{"formula": "4H-silicon carbide", "case": "O at an interstitial site complexed with a substitutional S impurity at the C site", "xc": "HSE06", "metastable (0/1+) thermodynamic transition level above the valence band edge [eV]": 0.53, "metastable (0/1+) thermodynamic transition level below the conduction band edge [eV]": 2.61}
{"formula": "(11-24)-oriented CaHgPb surface", "sg": "P6₃/mmc, #194", "case": "top layer CaHgPb, then CaHgPb", "xc": "r²SCAN", "E_surf [J m⁻²]": 0.42}